First-principles data

formula	space group	system	functional	result
Cr3WMo2N6	Cm	-2% uniaxial strain along [010]	SevenNet-l3i5 (machine-learned potential)	energy difference ΔE with respect to the unstrained lattice 3.967 meV atom⁻¹; uniaxial stress (+ tensile, − compressive) -7.163 GPa
Ga4NPAs2	I-4, tetragonal	(001)-plane biaxial strain: +2%	BLYP	energy difference ΔE with respect to the unstrained lattice 6.048 meV atom⁻¹; mean biaxial stress (tension positive) 2.226 GPa